Ba2AlTaO6 (P4/mmm), neutral Al vacancy, 40-atom cell by revPBE => theoretical largest gap near E$_{F}$ 1.098 eV, theoretical energy of the lowest unoccupied state relative to the highest occupied state 0.000 eV